Formula & Symmetry & Theory & Result \\
\hline
Pt4TaZn3 & No. 123 & DFT-r2SCAN & Vzz(Ta) 2.12 ×10²¹ V/m²; asymmetry parameter of the electric field gradient at Ta 0.00; Ta quadrupolar coupling constant CQ (absolute value) 163 MHz; highest Ta NQR frequency 34.8 MHz \\
Br8In2NaPa & No. 10 & r²SCAN+rVV10 & Vzz(Na) -0.40 ×10²¹ V/m²; asymmetry parameter of the electric field gradient at Na 0.82; Na quadrupolar coupling constant CQ (absolute value) 1.01 MHz; highest Na NQR frequency 0.561 MHz; Vzz(In) 8.71 ×10²¹ V/m²; asymmetry parameter of the electric field gradient at In 0.37 \\
C6H6B2O4F2 & No. 2 & r²SCAN+rVV10 & Vzz(B) 3.00 ×10²¹ V/m²; asymmetry parameter of the electric field gradient at B 0.31; B quadrupolar coupling constant CQ (absolute value) 2.94 MHz; highest B NQR frequency 1.49 MHz; Vzz(F) 27.1 ×10²¹ V/m²; asymmetry parameter of the electric field gradient at F 0.16 \\
La2RhGe6 & P-3m1 & DFT-r2SCAN & Vzz(La) 1.05 ×10²¹ V/m²; asymmetry parameter of the electric field gradient at La 0.00; La quadrupolar coupling constant CQ (absolute value) 5.25 MHz; highest La NQR frequency 1.12 MHz; Vzz(Rh) -2.71 ×10²¹ V/m²; asymmetry parameter of the electric field gradient at Rh 0.00 \\